Sr3Ru(CN)4 (Cm, #8) | r2SCAN meta-GGA | electronic permittivity 5.36
CsCuS (Cmcm) | HSE06 hybrid DFT | volume 34.6 Å³ per atom
YIrC (Pmmm, #47) | r2SCAN+rVV10 | formation energy -0.59 eV per atom
Rb2TeBr4 (P4/mmm, #123) | r2SCAN+rVV10 | density 3.84 g/cm³ | energy above competing phases 46 meV/atom | cohesive energy 2.73 eV/atom
Y5AlGe2 (Cmcm, #63) | r2SCAN meta-GGA | spin polarisation of the current, negative for the minority spin 0.0 % | lowest plasma frequency of any direction 0.85 eV | highest plasma frequency of any direction 1.05 eV | resistivity times mean free path 76.7 10⁻¹⁶ Ω m² | resistivity times mean free path, along the best axis 68.5 10⁻¹⁶ Ω m² | resistivity times mean free path, along the worst axis 89.6 10⁻¹⁶ Ω m²
Ti2MoGa (Fm-3m, #225) | r2SCAN meta-GGA | net magnetic moment 0.00 μB per atom
ZrV2O6Br2 (P-3m1, #164) | r2SCAN meta-GGA | static dielectric constant 14.7
Ge2SeBr2 (Cm) | the Wannier-Mott model (on r2SCAN's masses and permittivity) | radius of the exciton by the Wannier-Mott model 22.2 Å | binding energy of the exciton by the Wannier-Mott model 0.038 eV
Au3ScCl6 (P312, #149) | HSE06 hybrid DFT | calculated band gap 2.53 eV
double perovskite barium indium tantalate | G₀W₀@r2SCAN (with r2SCAN's spin-orbit coupling added) | calculated least direct gap by G0W0 with spin-orbit coupling 6.34 eV | calculated excess of the least direct gap over the band gap by G0W0 with spin-orbit coupling 0.00 eV
ordered Li2Ge0.5Si0.5 (R3m, #160) | r2SCAN meta-GGA | net magnetic moment 0.00 μB per atom
KAcSnS4 (P2_1, #4) | r2SCAN meta-GGA | density 4.02 g/cm³ | cohesive energy 4.26 eV/atom
LiNbO3-type zinc metastannate | r2SCAN meta-GGA | shear modulus 84 GPa | Young's modulus 221 GPa
RbZn2AsTe (P3m1, #156) | HSE06 with spin-orbit coupling | valley splitting of the valence edge in HSE06 0.000 meV
TiTaH4 (I4_1/amd, #141) | r2SCAN meta-GGA | density 8.73 g/cm³ | energy above competing phases 1 meV/atom | cohesive energy 4.01 eV/atom | states at Fermi level 0.30 per eV per atom
BaAc2CdO5 (I4/mcm) | r2SCAN meta-GGA | density 8.22 g/cm³ | energy above competing phases 58 meV/atom | cohesive energy 5.56 eV/atom